Simulation summary

## luzonite-type Ga3AlAs4, Au interstitial, chemically ordered alloy
r²SCAN results
distance from the Au atom to its nearest neighbour, As (charge -1): 2.41 Å